{"formula": "decomposition of adsorbed Mo((CH3)3CN)(NH2) to adsorbed Mo(NH2) and (CH3)3CN on the (001) surface of β-Mo2N terminated by molybdenum and nitrogen", "xc": "harmonic transition-state theory on r2SCAN+rVV10//rev-vdW-DF2", "remark": "the same calculation in rev-vdW-DF2 missed its lab check on barriers; the program warned about an electronic state", "200 °C forward rate constant, log10(k/s⁻¹)": -4.8, "300 °C forward rate constant, log10(k/s⁻¹)": -1.8, "400 °C forward rate constant, log10(k/s⁻¹)": 0.4}
{"formula": "Al(N(CH3)2)2Br* → Al(N(CH3)2)Br* + N(CH3)2* on the Al-terminated γ-TiAl(110) surface", "xc": "harmonic transition-state theory on r2SCAN+rVV10//rev-vdW-DF2", "remark": "the same calculation in rev-vdW-DF2 missed its lab check on barriers; the slab's lower magnetic state isn't used", "200 °C forward rate constant, log10(k/s⁻¹)": 4.2, "300 °C forward rate constant, log10(k/s⁻¹)": 5.8, "400 °C forward rate constant, log10(k/s⁻¹)": 6.9, "log10 of the reverse rate coefficient in s⁻¹ per surface site at 300 °C, for unit coverages of the reacting species": 6.1, "log10 of the reactive sticking coefficient at 300 °C": 0.0}
{"formula": "the reaction CH2NH* → CH2N* + H* on Mo(111)", "xc": "harmonic transition-state theory on rev-vdW-DF2", "remark": "this method missed its lab check on barriers", "200 °C forward rate constant, log10(k/s⁻¹)": 3.4, "300 °C forward rate constant, log10(k/s⁻¹)": 5.1, "400 °C forward rate constant, log10(k/s⁻¹)": 6.3, "log10 of the reverse rate coefficient in s⁻¹ per surface site at 300 °C, for unit coverages of the reacting species": 0.9, "log10 of the reactive sticking coefficient at 300 °C": 0.0}
{"formula": "decomposition of chemisorbed or physisorbed Ti(NH2)I3 to surface-bound Ti(NH)I3 and H on N/Ti-terminated TiN(100)", "xc": "harmonic transition-state theory on rev-vdW-DF2", "remark": "this method missed its lab check on barriers", "200 °C forward rate constant, log10(k/s⁻¹)": 0.9, "300 °C forward rate constant, log10(k/s⁻¹)": 3.0, "400 °C forward rate constant, log10(k/s⁻¹)": 4.5, "log10 of the reverse rate coefficient in s⁻¹ per surface site at 300 °C, for unit coverages of the reacting species": 7.7}
{"formula": "formation of adsorbed EtCp and SiI3 from adsorbed cyclo[C(CH2CH3)(SiI3)CHCHCHCH] on nickel-terminated delta-Ni2Si(100) (axis convention b < a < c)", "xc": "harmonic transition-state theory on optB88-vdW//rev-vdW-DF2", "remark": "the same calculation in rev-vdW-DF2 missed its lab check on barriers; the path may rise further; only an estimate, as no saddle converged; further bonds break past the saddle", "200 °C forward rate constant, log10(k/s⁻¹)": 9.4, "300 °C forward rate constant, log10(k/s⁻¹)": 9.8, "400 °C forward rate constant, log10(k/s⁻¹)": 10.2, "log10 of the reverse rate coefficient in s⁻¹ per surface site at 300 °C, for unit coverages of the reacting species": -11.0, "log10 of the reactive sticking coefficient at 300 °C": 0.0}
{"formula": "Rh(211): cyclo[CH(O)CHCH2CH2CHCH]* → cyclo[CH(O)CHCH2CHCHCH]* + H*", "xc": "harmonic transition-state theory on RPBE//rev-vdW-DF2", "200 °C forward rate constant, log10(k/s⁻¹)": 6.6, "300 °C forward rate constant, log10(k/s⁻¹)": 7.7, "400 °C forward rate constant, log10(k/s⁻¹)": 8.4, "log10 of the reverse rate coefficient in s⁻¹ per surface site at 300 °C, for unit coverages of the reacting species": 3.0}
{"formula": "SiH3SiH2* dissociation into SiH3* and SiH2* on W(110)", "xc": "harmonic transition-state theory on rev-vdW-DF2", "remark": "this method missed its lab check on barriers; an adsorbate has partly split; the path may rise further; the barrier may be far too high, as the path may not begin at the reactant's lowest pose; only an estimate, as no saddle converged; further bonds break past the saddle", "200 °C forward rate constant, log10(k/s⁻¹)": -9.0, "300 °C forward rate constant, log10(k/s⁻¹)": -5.0, "400 °C forward rate constant, log10(k/s⁻¹)": -2.2}
{"formula": "elementary step RuO(OH)(ads) + H(ads) → RuO(ads) + H2O(ads) on CsCl-type RuSi(110) with Ru/Si termination", "xc": "harmonic transition-state theory on rev-vdW-DF2", "remark": "this method missed its lab check on barriers; the saddle is only one stage's, and another may be higher; the barrier may be too low, as DFT didn't follow the whole path; DFT didn't follow the whole path", "base-10 logarithm of the per-site forward rate constant in s⁻¹ at 200 °C and unit coverages": -0.3, "base-10 logarithm of the per-site forward rate constant in s⁻¹ at 300 °C and unit coverages": 2.2, "base-10 logarithm of the per-site forward rate constant in s⁻¹ at 400 °C and unit coverages": 3.9, "log10 of the reverse rate coefficient in s⁻¹ per surface site at 300 °C, for unit coverages of the reacting species": 5.8}
{"formula": "reaction cyclo[CH(SiH2)CHCHCHCH]* → (Cp)* + SiH2* on Si-terminated ZrSi2(021) (axes c < a < b)", "xc": "harmonic transition-state theory on RPBE//rev-vdW-DF2", "200 °C forward rate constant, log10(k/s⁻¹)": 7.0, "300 °C forward rate constant, log10(k/s⁻¹)": 8.1, "400 °C forward rate constant, log10(k/s⁻¹)": 8.9, "log10 of the reverse rate coefficient in s⁻¹ per surface site at 300 °C, for unit coverages of the reacting species": 4.9}
{"formula": "elementary step CH3NC(CH2)NCH3* → CH3NC(CH2)NCH2* + H* on the Si-terminated (011) surface of MnP-type RhSi (axes b < a < c)", "xc": "harmonic transition-state theory on rev-vdW-DF2", "remark": "this method missed its lab check on barriers", "200 °C forward rate constant, log10(k/s⁻¹)": 3.5, "300 °C forward rate constant, log10(k/s⁻¹)": 5.1, "400 °C forward rate constant, log10(k/s⁻¹)": 6.2, "log10 of the reverse rate coefficient in s⁻¹ per surface site at 300 °C, for unit coverages of the reacting species": 9.6}
{"formula": "the reaction Ta((CH3)3CN)(CH3NCH2)(N(CH3)2)2* → Ta((CH3)3CN)(N(CH3)2)2* + CH3NCH2* on Si-terminated TaSi2(10-12)", "xc": "harmonic transition-state theory on optB88-vdW//rev-vdW-DF2", "remark": "the same calculation in rev-vdW-DF2 missed its lab check on barriers", "200 °C forward rate constant, log10(k/s⁻¹)": 4.1, "300 °C forward rate constant, log10(k/s⁻¹)": 5.6, "400 °C forward rate constant, log10(k/s⁻¹)": 6.7, "log10 of the reverse rate coefficient in s⁻¹ per surface site at 300 °C, for unit coverages of the reacting species": -3.1}
{"formula": "elementary step cyclo[C(CH(CH3)2)CH2CH2C(CH3)CHCH]* -> cyclo[C(CH(CH3)2)CHCH2C(CH3)CHCH]* + H* on the Ru(10-11) surface", "xc": "harmonic transition-state theory on rev-vdW-DF2", "remark": "this method missed its lab check on barriers", "200 °C forward rate constant, log10(k/s⁻¹)": 13.0, "300 °C forward rate constant, log10(k/s⁻¹)": 13.1, "400 °C forward rate constant, log10(k/s⁻¹)": 13.1, "log10 of the reverse rate coefficient in s⁻¹ per surface site at 300 °C, for unit coverages of the reacting species": 6.7, "log10 of the reactive sticking coefficient at 300 °C": 0.0}
{"formula": "*CH3 → *CH2 + *H on NiSi2(111) (Si-terminated)", "xc": "harmonic transition-state theory on RPBE//rev-vdW-DF2", "200 °C forward rate constant, log10(k/s⁻¹)": -7.7, "300 °C forward rate constant, log10(k/s⁻¹)": -4.2, "400 °C forward rate constant, log10(k/s⁻¹)": -1.7, "log10 of the reverse rate coefficient in s⁻¹ per surface site at 300 °C, for unit coverages of the reacting species": 5.6}
{"formula": "reaction cod* + O* → cyclo[CCH2CH2CHCHCH2CH2CH]* + OH* on Ir(211)", "case": "cod: 1,5-cyclooctadiene", "xc": "harmonic transition-state theory on RPBE//rev-vdW-DF2", "base-10 logarithm of the per-site forward rate constant in s⁻¹ at 200 °C and unit coverages": -2.0, "base-10 logarithm of the per-site forward rate constant in s⁻¹ at 300 °C and unit coverages": 0.7, "base-10 logarithm of the per-site forward rate constant in s⁻¹ at 400 °C and unit coverages": 2.6, "log10 of the reverse rate coefficient in s⁻¹ per surface site at 300 °C, for unit coverages of the reacting species": 0.0}
{"formula": "decomposition of chemisorbed or physisorbed CHNH to surface-bound HCN and H on Al/Ni-terminated NiAl(110)", "xc": "harmonic transition-state theory on RPBE//rev-vdW-DF2", "200 °C forward rate constant, log10(k/s⁻¹)": -0.3, "300 °C forward rate constant, log10(k/s⁻¹)": 2.1, "400 °C forward rate constant, log10(k/s⁻¹)": 3.8, "log10 of the reverse rate coefficient in s⁻¹ per surface site at 300 °C, for unit coverages of the reacting species": 3.0}
{"formula": "CH3NC(CH3)NCH* dissociation to CH3NC(CH3)N* + CH* on RuAl(100)-Al", "xc": "harmonic transition-state theory on r2SCAN+rVV10//rev-vdW-DF2", "remark": "the same calculation in rev-vdW-DF2 missed its lab check on barriers", "200 °C forward rate constant, log10(k/s⁻¹)": 2.4, "300 °C forward rate constant, log10(k/s⁻¹)": 4.4, "400 °C forward rate constant, log10(k/s⁻¹)": 5.8}
{"formula": "decomposition of chemisorbed or physisorbed Al(C2H5)2Cl to surface-bound Al(C2H5)2 and Cl on Al/Rh-terminated RhAl(110)", "xc": "harmonic transition-state theory on rev-vdW-DF2", "remark": "this method missed its lab check on barriers", "200 °C forward rate constant, log10(k/s⁻¹)": 11.4, "300 °C forward rate constant, log10(k/s⁻¹)": 11.9, "400 °C forward rate constant, log10(k/s⁻¹)": 12.2, "log10 of the reverse rate coefficient in s⁻¹ per surface site at 300 °C, for unit coverages of the reacting species": 12.0, "log10 of the reactive sticking coefficient at 300 °C": 0.0}
{"formula": "the reaction CH3C* → CH2C* + H* on Sc/Si-terminated ScSi(010) (axes c < a < b)", "xc": "harmonic transition-state theory on rev-vdW-DF2", "remark": "this method missed its lab check on barriers", "200 °C forward rate constant, log10(k/s⁻¹)": 5.5, "300 °C forward rate constant, log10(k/s⁻¹)": 6.9, "400 °C forward rate constant, log10(k/s⁻¹)": 7.9, "log10 of the reverse rate coefficient in s⁻¹ per surface site at 300 °C, for unit coverages of the reacting species": 5.8}
{"formula": "SiH2I2* → SiHI2* + H* on the Si-terminated tetragonal MoSi2(112) surface", "xc": "harmonic transition-state theory on rev-vdW-DF2", "remark": "this method missed its lab check on barriers", "200 °C forward rate constant, log10(k/s⁻¹)": 10.6, "300 °C forward rate constant, log10(k/s⁻¹)": 11.0, "400 °C forward rate constant, log10(k/s⁻¹)": 11.2, "log10 of the reverse rate coefficient in s⁻¹ per surface site at 300 °C, for unit coverages of the reacting species": 0.5, "log10 of the reactive sticking coefficient at 300 °C": -0.7}
{"formula": "SiHBr* dissociation to SiBr* + H* over Si-terminated TiSi(210) (lattice constants b < c < a)", "xc": "harmonic transition-state theory on optB88-vdW//rev-vdW-DF2", "remark": "the same calculation in rev-vdW-DF2 missed its lab check on barriers", "200 °C forward rate constant, log10(k/s⁻¹)": 8.9, "300 °C forward rate constant, log10(k/s⁻¹)": 9.7, "400 °C forward rate constant, log10(k/s⁻¹)": 10.3, "log10 of the reverse rate coefficient in s⁻¹ per surface site at 300 °C, for unit coverages of the reacting species": 11.3}
{"formula": "the reaction COH* → OH* + C* on Si-terminated CoSi2(111)", "xc": "harmonic transition-state theory on RPBE//rev-vdW-DF2", "200 °C forward rate constant, log10(k/s⁻¹)": 1.7, "300 °C forward rate constant, log10(k/s⁻¹)": 3.6, "400 °C forward rate constant, log10(k/s⁻¹)": 5.0}
{"formula": "reaction Cu(acac)2* → Cu(acac)* + acac* on Al-terminated θ-CuAl2(001) precovered with 2.7 C2H5 per nm²", "case": "1.83 nm² cell, acac: acetylacetonate", "xc": "harmonic transition-state theory on r2SCAN+rVV10//rev-vdW-DF2", "remark": "the same calculation in rev-vdW-DF2 missed its lab check on clean surfaces' barriers; the surface itself rearranges; a bond is so stretched that an adsorbate may be little more than its pieces; it may split as it lands; the saddle has no imaginary mode on a rigid slab; may be too fast, as any rise to the separated fragments isn't counted", "200 °C forward rate constant, log10(k/s⁻¹)": 6.6, "300 °C forward rate constant, log10(k/s⁻¹)": 7.6, "400 °C forward rate constant, log10(k/s⁻¹)": 8.3}
{"formula": "reaction star-C4* → CCC* + C* on Ni/Si-terminated NiSi(111)", "case": "star-C4: three bare carbon atoms around a fourth", "xc": "harmonic transition-state theory on optB88-vdW//rev-vdW-DF2", "remark": "the same calculation in rev-vdW-DF2 missed its lab check on barriers; the surface itself rearranges", "200 °C forward rate constant, log10(k/s⁻¹)": 0.3, "300 °C forward rate constant, log10(k/s⁻¹)": 2.7, "400 °C forward rate constant, log10(k/s⁻¹)": 4.3, "log10 of the reverse rate coefficient in s⁻¹ per surface site at 300 °C, for unit coverages of the reacting species": -5.2}
{"formula": "reaction Zn(C2H5)(hfac)* → Zn(hfac)* + C2H5* on Cu(111)", "case": "hfac: hexafluoroacetylacetonate", "xc": "harmonic transition-state theory on RPBE//rev-vdW-DF2", "remark": "the reactant is unbound in this method, so this means little", "200 °C forward rate constant, log10(k/s⁻¹)": 12.3, "300 °C forward rate constant, log10(k/s⁻¹)": 12.2, "400 °C forward rate constant, log10(k/s⁻¹)": 12.2}
{"formula": "elementary step SiClI* → SiCl* + I* on the Si-terminated (011) surface of IrSi (axes b < a < c)", "xc": "harmonic transition-state theory on rev-vdW-DF2", "remark": "this method missed its lab check on barriers; no saddle, as the path falls straight to the products", "200 °C forward rate constant, log10(k/s⁻¹)": 9.2, "300 °C forward rate constant, log10(k/s⁻¹)": 9.8, "400 °C forward rate constant, log10(k/s⁻¹)": 10.2, "log10 of the reverse rate coefficient in s⁻¹ per surface site at 300 °C, for unit coverages of the reacting species": 10.1}
{"formula": "elementary step Al(Me-amd)(CH3)* → Al(CH3)* + Me-amd* on the Al/Sc-terminated Al3Sc (111) facet", "case": "Me-amd: N,N'-dimethylacetamidinate", "xc": "harmonic transition-state theory on RPBE//rev-vdW-DF2", "remark": "DFT didn't follow the whole path", "200 °C forward rate constant, log10(k/s⁻¹)": 6.7, "300 °C forward rate constant, log10(k/s⁻¹)": 7.6, "400 °C forward rate constant, log10(k/s⁻¹)": 8.2, "log10 of the reverse rate coefficient in s⁻¹ per surface site at 300 °C, for unit coverages of the reacting species": 12.0}
{"formula": "*SiF2I2 → *SiFI2 + *F on Mo3Si(110) (Si-terminated)", "xc": "harmonic transition-state theory on rev-vdW-DF2", "remark": "this method missed its lab check on barriers", "200 °C forward rate constant, log10(k/s⁻¹)": -0.4, "300 °C forward rate constant, log10(k/s⁻¹)": 1.9, "400 °C forward rate constant, log10(k/s⁻¹)": 3.6, "log10 of the reverse rate coefficient in s⁻¹ per surface site at 300 °C, for unit coverages of the reacting species": -1.6, "log10 of the reactive sticking coefficient at 300 °C": -0.7}
{"formula": "the reaction SiH2Cl2* → SiHCl2* + H* on Si-terminated C54-TiSi2(111)", "xc": "harmonic transition-state theory on RPBE//rev-vdW-DF2", "remark": "no saddle, as the path falls straight to the products; the reactant is unbound in this method, so this means little", "200 °C forward rate constant, log10(k/s⁻¹)": 13.0, "300 °C forward rate constant, log10(k/s⁻¹)": 13.1, "400 °C forward rate constant, log10(k/s⁻¹)": 13.1}
{"formula": "the reaction AlCl* → Al* + Cl* on Ni(111)", "xc": "harmonic transition-state theory on optB88-vdW//rev-vdW-DF2", "remark": "the same calculation in rev-vdW-DF2 missed its lab check on barriers", "200 °C forward rate constant, log10(k/s⁻¹)": 3.3, "300 °C forward rate constant, log10(k/s⁻¹)": 4.9, "400 °C forward rate constant, log10(k/s⁻¹)": 6.0, "log10 of the reverse rate coefficient in s⁻¹ per surface site at 300 °C, for unit coverages of the reacting species": 10.6, "log10 of the reactive sticking coefficient at 300 °C": 0.0}
{"formula": "SiF* + H* → HF* + Si* on an Si-terminated Mo5Si3(110) slab", "xc": "harmonic transition-state theory on rev-vdW-DF2", "remark": "this method missed its lab check on barriers", "base-10 logarithm of the per-site forward rate constant in s⁻¹ at 200 °C and unit coverages": -12.3, "base-10 logarithm of the per-site forward rate constant in s⁻¹ at 300 °C and unit coverages": -7.8, "base-10 logarithm of the per-site forward rate constant in s⁻¹ at 400 °C and unit coverages": -4.7, "log10 of the reverse rate coefficient in s⁻¹ per surface site at 300 °C, for unit coverages of the reacting species": 8.3}
{"formula": "reaction Ta(N(CH3)2)2* → Ta(N(CH3)2)* + N(CH3)2* on Al-terminated Al3Ta(110)", "xc": "harmonic transition-state theory on rev-vdW-DF2", "remark": "this method missed its lab check on barriers", "200 °C forward rate constant, log10(k/s⁻¹)": 2.1, "300 °C forward rate constant, log10(k/s⁻¹)": 4.1, "400 °C forward rate constant, log10(k/s⁻¹)": 5.6, "log10 of the reverse rate coefficient in s⁻¹ per surface site at 300 °C, for unit coverages of the reacting species": 6.7}
{"formula": "SiHF3* → SiHF2* + F* on the Si-terminated tetragonal WSi2(112) surface", "xc": "harmonic transition-state theory on RPBE//rev-vdW-DF2", "200 °C forward rate constant, log10(k/s⁻¹)": 0.6, "300 °C forward rate constant, log10(k/s⁻¹)": 2.5, "400 °C forward rate constant, log10(k/s⁻¹)": 3.8, "log10 of the reverse rate coefficient in s⁻¹ per surface site at 300 °C, for unit coverages of the reacting species": -4.6, "log10 of the reactive sticking coefficient at 300 °C": -13.7}